Calculated properties

| Formula | Symmetry | Case | Theory | Remark | Result |
|---|---|---|---|---|---|
| quartz-type germania | - | substitutional Pt on the Ge site, under the most favourable growth conditions for the dopant, Δμ_Pt = 0 eV and Δμ_Ge = -3.08 eV relative to the elemental phases | r2SCAN with HSE06 band edges | not checked against measurements | defect formation energy ΔH$_{D}$,q (q = +2, E$_{F}$ = E$_{V}$) 0.67 eV; defect formation energy ΔH$_{D}$,q (q = +1, E$_{F}$ = E$_{V}$) 1.75 eV; defect formation energy ΔH$_{D}$,q (q = 0, E$_{F}$ = E$_{V}$) 3.81 eV; defect formation energy ΔH$_{D}$,q (q = -1, E$_{F}$ = E$_{V}$) 7.46 eV; defect formation energy ΔH$_{D}$,q (q = -2, E$_{F}$ = E$_{V}$) 12.41 eV; ΔH$_{f}$ (E$_{F}$ = E$_{VBM}$ + E$_{g}$/2) 3.81 eV |
| ordered Ga$_{0.875}$Al$_{0.125}$As | F$\bar{4}$3m | substitutional Sn on the Ga site, ordered alloy structure, 4a position with 4 bonds to As averaging 2.46 Å in the host, growth conditions minimizing the defect formation energy, μ − μ(element) = 0 eV for Sn and -0.75 eV for Ga | r2SCAN with HSE06 band edges + a hydrogenic model with r2SCAN's band mass | not checked against measurements | defect formation energy ΔH$_{D}$,q (q = 0, E$_{F}$ = E$_{V}$) 0.99 eV |
| Si2CN4 | Aea2 | Cd on C's site, with chemical potentials relative to the elements of -0.08 eV for Cd and 0 eV for C | r2SCAN with HSE06 band edges | the host itself is unstable; the chemical potentials are unsure; not converged with the cell's size; not checked against measurements | defect formation energy ΔH$_{D}$,q (q = +2, E$_{F}$ = E$_{V}$) 0.93 eV; defect formation energy ΔH$_{D}$,q (q = +1, E$_{F}$ = E$_{V}$) 2.52 eV; defect formation energy ΔH$_{D}$,q (q = 0, E$_{F}$ = E$_{V}$) 3.77 eV; defect formation energy ΔH$_{D}$,q (q = -1, E$_{F}$ = E$_{V}$) 7.82 eV; defect formation energy ΔH$_{D}$,q (q = -2, E$_{F}$ = E$_{V}$) 10.59 eV; ΔH$_{f}$ (E$_{F}$ = E$_{VBM}$ + E$_{g}$/2) 3.77 eV |
| BiSbTe$_{3}$ | P2/m | substitutional Cd on the Bi site, atomically ordered alloy, growth limit most favourable to defect formation, cadmium and bismuth chemical potentials of -1.03 and -0.67 eV, respectively, measured from the elements | r2SCAN+rVV10 with HSE06 band edges | an unsure finite-size correction; not checked against measurements | defect formation energy ΔH$_{D}$,q (q = -1, E$_{F}$ = E$_{V}$) 0.37 eV; ΔH$_{f}$ (E$_{F}$ = E$_{VBM}$ + E$_{g}$/2) 0.06 eV |
| ordered Mg$_{0.25}$Zn$_{0.75}$Se | P$\bar{4}$3m | substitutional Au on the Zn site, atomically ordered alloy, growth limit most favourable to defect formation, gold and zinc chemical potentials of 0 and -1.44 eV, respectively, measured from the elements | r2SCAN with HSE06 band edges + a polaron self-interaction correction | not checked against measurements | defect formation energy ΔH$_{D}$,q (q = 0, E$_{F}$ = E$_{V}$) 1.13 eV |
| ordered Hf$_{0.5}$Zr$_{0.5}$O$_{2}$ | Cmmm | substitutional Ag on the Zr site, μ$_{i}$ = μ$_{i}$(pure element) for every species | HSE | a hybrid suits this metal reservoir poorly; not checked against measurements | defect formation energy ΔH$_{D}$,q (q = -3, E$_{F}$ = E$_{V}$) 18.93 eV |
| tetragonal perovskite BTO | - | substitutional Gd on the Ti site, under the most favourable growth conditions for the dopant, Δμ_Gd = -7.72 eV and Δμ_Ti = -8.88 eV relative to the elemental phases | r2SCAN with HSE06 band edges | the perfect host is probably unstable at 0 K; the guest's 4f shell is frozen; not checked against measurements | defect formation energy ΔH$_{D}$,q (q = +1, E$_{F}$ = E$_{V}$) 1.48 eV; defect formation energy ΔH$_{D}$,q (q = -1, E$_{F}$ = E$_{V}$) 2.11 eV; ΔH$_{f}$ (E$_{F}$ = E$_{VBM}$ + E$_{g}$/2) 0.46 eV |
| GeAsSe | Pnna | Mn interstitial defect, at the chemical-potential limit giving the lowest formation energy, Δμ(Mn) = -1.49 eV (elemental reference) | r2SCAN+rVV10 with HSE06 band edges | a lower state may be missing; not checked against measurements | defect formation energy ΔH$_{D}$,q (q = +2, E$_{F}$ = E$_{V}$) -0.55 eV; defect formation energy ΔH$_{D}$,q (q = +1, E$_{F}$ = E$_{V}$) 0.97 eV; defect formation energy ΔH$_{D}$,q (q = 0, E$_{F}$ = E$_{V}$) 2.51 eV; defect formation energy ΔH$_{D}$,q (q = -1, E$_{F}$ = E$_{V}$) 4.51 eV; defect formation energy ΔH$_{D}$,q (q = -2, E$_{F}$ = E$_{V}$) 6.59 eV; defect formation energy ΔH$_{D}$,q (q = -3, E$_{F}$ = E$_{V}$) 8.70 eV |
| tetragonal PbTiO3 | P4mm | interstitial Ag, in the growth that favours it most, with chemical potentials relative to the elements of 0 eV for Ag | r2SCAN with HSE06 band edges | a lower state may be missing; not checked against measurements | defect formation energy ΔH$_{D}$,q (q = +3, E$_{F}$ = E$_{V}$) 0.48 eV; defect formation energy ΔH$_{D}$,q (q = +2, E$_{F}$ = E$_{V}$) 1.15 eV; defect formation energy ΔH$_{D}$,q (q = +1, E$_{F}$ = E$_{V}$) 1.77 eV; ΔH$_{f}$ (E$_{F}$ = E$_{VBM}$ + E$_{g}$/2) 3.30 eV |
| α-arsenic selenide | - | substitutional Pt on the As site, at the 4e position coordinated by 3 Se atoms, mean bond length 2.42 Å, optimal growth conditions for incorporation, with Pt and As chemical potentials of -1.24 and -0.28 eV referenced to the pure elements | r2SCAN+rVV10 with HSE06 band edges | not converged with the cell's size; not checked against measurements | defect formation energy ΔH$_{D}$,q (q = +2, E$_{F}$ = E$_{V}$) 1.60 eV |
| ordered AlSb$_{0.75}$As$_{0.25}$ | P$\bar{4}$3m | Si interstitial defect, chemically ordered alloy, growth conditions giving the lowest formation energy, Δμ(Si) = 0 eV with respect to elemental Si | r2SCAN+rVV10 with HSE06 band edges | a lower state may be missing; not checked against measurements | defect formation energy ΔH$_{D}$,q (q = +2, E$_{F}$ = E$_{V}$) 1.12 eV; defect formation energy ΔH$_{D}$,q (q = +1, E$_{F}$ = E$_{V}$) 2.33 eV; defect formation energy ΔH$_{D}$,q (q = 0, E$_{F}$ = E$_{V}$) 3.16 eV; defect formation energy ΔH$_{D}$,q (q = -1, E$_{F}$ = E$_{V}$) 4.62 eV; defect formation energy ΔH$_{D}$,q (q = -2, E$_{F}$ = E$_{V}$) 6.03 eV; ΔH$_{f}$ (E$_{F}$ = E$_{VBM}$ + E$_{g}$/2) 2.55 eV |
| ordered In$_{0.5}$Al$_{0.5}$P | P$\bar{4}$m2 | Ti interstitial defect, at the chemical-potential limit giving the lowest formation energy, Δμ(Ti) = -1.89 eV (elemental reference) | r2SCAN with HSE06 band edges | a lower state may be missing; an unsure finite-size correction; not checked against measurements | defect formation energy ΔH$_{D}$,q (q = +4, E$_{F}$ = E$_{V}$) 0.55 eV; defect formation energy ΔH$_{D}$,q (q = +3, E$_{F}$ = E$_{V}$) 0.76 eV |
| ferroelectric LiTaO3 | R3c | interstitial Fe, with the pure elements as reservoirs | HSE | a lower state may be missing; a hybrid suits this metal reservoir poorly; not checked against measurements | defect formation energy ΔH$_{D}$,q (q = 0, E$_{F}$ = E$_{V}$) 3.69 eV |
| ordered Ga$_{0.25}$Al$_{0.75}$P | P$\bar{4}$3m | substitutional Y on the Ga site, atomically ordered alloy, growth limit most favourable to defect formation, yttrium and gallium chemical potentials of -2.7 and 0 eV, respectively, measured from the elements | r2SCAN with HSE06 band edges | not converged with the cell's size; not checked against measurements | defect formation energy ΔH$_{D}$,q (q = 0, E$_{F}$ = E$_{V}$) 2.22 eV; ΔH$_{f}$ (E$_{F}$ = E$_{VBM}$ + E$_{g}$/2) 2.22 eV |
| tetragonal magnesium fluoride | - | substitutional C on the Mg site, μ$_{i}$ = μ$_{i}$(pure element) for every species | HSE | not checked against measurements | defect formation energy ΔH$_{D}$,q (q = -2, E$_{F}$ = E$_{V}$) 25.82 eV |
| rhombohedral bismuth(III) selenide | R$\bar{3}$m | substitutional P on the Se site, 6c Wyckoff site, 3 Bi neighbors at an average of 2.85 Å, chemical potentials referenced to the elemental phases (Δμ$_{i}$ = 0) | HSE | an unsure finite-size correction; not checked against measurements | defect formation energy ΔH$_{D}$,q (q = +5, E$_{F}$ = E$_{V}$) 0.18 eV |
| wurtzite aluminum nitride | P6$_{3}$mc | substitutional B on the Al site, under the most favourable growth conditions for the dopant, Δμ_B = -1.72 eV and Δμ_Al = -2.23 eV relative to the elemental phases | r2SCAN with HSE06 band edges + a polaron self-interaction correction | not checked against measurements | defect formation energy ΔH$_{D}$,q (q = +1, E$_{F}$ = E$_{V}$) 1.19 eV |
| Zn4SeS3 | P-43m | interstitial Li, an ordered alloy, in the growth that favours it most, with chemical potentials relative to the elements of -1.29 eV for Li | r2SCAN with HSE06 band edges + a hydrogenic model with r2SCAN's band mass | a lower state may be missing; not checked against measurements | defect formation energy ΔH$_{D}$,q (q = 0, E$_{F}$ = E$_{V}$) 1.92 eV |
| clausthalite (lead selenide) | - | C interstitial defect, at the chemical-potential limit giving the lowest formation energy, Δμ(C) = 0 eV (elemental reference) | r2SCAN+rVV10 with HSE06 band edges | a lower state may be missing; not checked against measurements | defect formation energy ΔH$_{D}$,q (q = +4, E$_{F}$ = E$_{V}$) 4.59 eV; defect formation energy ΔH$_{D}$,q (q = +3, E$_{F}$ = E$_{V}$) 5.29 eV; defect formation energy ΔH$_{D}$,q (q = +2, E$_{F}$ = E$_{V}$) 4.65 eV; defect formation energy ΔH$_{D}$,q (q = +1, E$_{F}$ = E$_{V}$) 4.68 eV; defect formation energy ΔH$_{D}$,q (q = 0, E$_{F}$ = E$_{V}$) 4.77 eV; defect formation energy ΔH$_{D}$,q (q = -1, E$_{F}$ = E$_{V}$) 5.33 eV |
| rhombohedral LaAlO3 | R-3c | Mg on Al's site, in the growth that favours it most, with chemical potentials relative to the elements of -4.85 eV for Mg and -7.22 eV for Al | r2SCAN with HSE06 band edges | not checked against measurements | defect formation energy ΔH$_{D}$,q (q = +1, E$_{F}$ = E$_{V}$) 1.71 eV; defect formation energy ΔH$_{D}$,q (q = -1, E$_{F}$ = E$_{V}$) 2.20 eV; ΔH$_{f}$ (E$_{F}$ = E$_{VBM}$ + E$_{g}$/2) -0.46 eV |
| 1T-HfS2 | P-3m1 | Si on S's site, in the growth that favours it most, with chemical potentials relative to the elements of -0.34 eV for Si and -1.85 eV for S | r2SCAN+rVV10 with HSE06 band edges | not checked against measurements | defect formation energy ΔH$_{D}$,q (q = 0, E$_{F}$ = E$_{V}$) 3.60 eV; defect formation energy ΔH$_{D}$,q (q = -1, E$_{F}$ = E$_{V}$) 5.03 eV; defect formation energy ΔH$_{D}$,q (q = -2, E$_{F}$ = E$_{V}$) 6.63 eV |
| zinc-blende gallium phosphide | - | substitutional Pd on the Ga site, under the most favourable growth conditions for the dopant, Δμ_Pd = -0.68 eV and Δμ_Ga = -0.64 eV relative to the elemental phases | r2SCAN with HSE06 band edges | not checked against measurements | defect formation energy ΔH$_{D}$,q (q = 0, E$_{F}$ = E$_{V}$) 2.21 eV; defect formation energy ΔH$_{D}$,q (q = -1, E$_{F}$ = E$_{V}$) 3.00 eV; defect formation energy ΔH$_{D}$,q (q = -2, E$_{F}$ = E$_{V}$) 4.53 eV; defect formation energy ΔH$_{D}$,q (q = -3, E$_{F}$ = E$_{V}$) 6.66 eV; ΔH$_{f}$ (E$_{F}$ = E$_{VBM}$ + E$_{g}$/2) 1.87 eV |
| ordered Ga$_{0.5}$Al$_{0.5}$Sb | P$\bar{4}$m2 | substitutional Pd on the Al site, atomically ordered alloy, growth limit most favourable to defect formation, palladium and aluminum chemical potentials of -1.36 and -0.48 eV, respectively, measured from the elements | r2SCAN+rVV10 with HSE06 band edges | not checked against measurements | defect formation energy ΔH$_{D}$,q (q = 0, E$_{F}$ = E$_{V}$) 2.58 eV; defect formation energy ΔH$_{D}$,q (q = -1, E$_{F}$ = E$_{V}$) 3.00 eV; defect formation energy ΔH$_{D}$,q (q = -2, E$_{F}$ = E$_{V}$) 3.90 eV; defect formation energy ΔH$_{D}$,q (q = -3, E$_{F}$ = E$_{V}$) 5.34 eV; ΔH$_{f}$ (E$_{F}$ = E$_{VBM}$ + E$_{g}$/2) 2.45 eV |
| ordered Ga$_{0.75}$Al$_{0.25}$P | P$\bar{4}$3m | W interstitial defect, chemically ordered alloy, growth conditions giving the lowest formation energy, Δμ(W) = 0 eV with respect to elemental W | r2SCAN with HSE06 band edges | a lower state may be missing; the defect may not keep this charge in a larger cell; not checked against measurements | defect formation energy ΔH$_{D}$,q (q = -1, E$_{F}$ = E$_{V}$) 7.35 eV |